Simulation summary

According to r²SCAN+SOC, the (010) face of Ca3Ga4Al2 (#12) (8.8 Å thick layer) (remark: doubtful: it includes the strain energy of another functional's geometry) has a surface formation energy of 1.06 J m-2. At the mBJ level, a V_H⁰ center (site 1 of 4) in Cs2NH5 (#8) (32-atom simulation cell) shows a net magnetic moment of the simulation cell (spin only) of 1 Bohr magnetons and a maximum spin magnetic moment on a single atom of 0.007 Bohr magnetons. According to PBEsol, Mg4ZrTi3O12 (#2) has an average high-frequency dielectric constant of 5.752 and an isotropically averaged refractive index n(λ → ∞) of 2.398. At the PBEsol level, Cl substituting for S (site 3 of 4) in Pb4Sn3S4Se3 (Cm) (1 in 12) shows a theoretical highest occupied to lowest unoccupied eigenvalue gap of 0.000 eV. According to LDA, the (110) face of Ag2SnTe3 (#36) (20.2 Å thick layer) has a conduction band minimum below the vacuum level of 4.75 eV. According to PBEsol, a Ta_W center in WMo9 (#123) (site fraction 1/4) has a density of states within about 0.4 eV of the Fermi energy of 0.614 states/eV per atom. At the HSE06 level, YScInN3 (#129) (remark: doubtful: it includes the strain energy of another functional's geometry) shows a formation energy per atom of -1.17 eV atom⁻¹. According to PBEsol, the (100) surface of W2B3 (Imm2) (6.1 Å film) has a work function Φ of 5.14 eV. According to HSEsol, the (10-10) face of Co3Zn (#166) (5.1 Å thick layer) has a density of states within about 0.2 eV of the Fermi energy of 0.249 states/eV per atom, a spin polarisation in the vicinity of the Fermi level of 16.36 % and a maximum spin magnetic moment on a single atom of 2.160 Bohr magnetons. At the MACE-MPA-0+D3(BJ) (machine-learned potential) level, the (100) surface of SrZnOTe (Cmc21) (8.5 Å film) shows a surface formation energy of 0.66 J m-2. At the HSE06 level, a Pb_Ba center in BaZrO3 (#74) (site fraction 1/8) (remark: doubtful) shows a ΔE_sub of 4.57 eV. At the r2SCAN level, Ti substituting for Nb (site 3 of 3) in Ta7Nb5 (Cmmm) (1 in 10) shows a unit-cell parameter a of 6.614 Å, a lattice constant b of 19.80 Å, a lattice constant c of 3.301 Å, an average of the 8 shortest interatomic distances from the doping site of 2.869 Å and a volumetric strain based on volume per atom of -0.212 %. At the rVV10 level, a neutral V interstitial in VSn2Pt2Se10 (P-3m1) (45-atom cell) shows a largest displacement of a host atom of 0.402 Å. At the r2SCAN level, the (100) surface of Ca2HfO4 (Pbam) (11.4 Å film) shows an ionization potential of 5.87 eV. According to r²SCANh, a Ba_Cs center in Cs2U2O7 (#12) (25% Ba doping) has a theoretical largest energy gap near the Fermi level of 1.941 eV, a theoretical highest occupied to lowest unoccupied eigenvalue gap of 0.531 eV, a net magnetic moment of the simulation cell (spin only) of 1 Bohr magnetons and a maximum spin magnetic moment on a single atom of 0.702 Bohr magnetons. According to HSE06, the (010) face of Al5P4As (#8) (7.8 Å thick layer) has an ionization potential of 6.19 eV.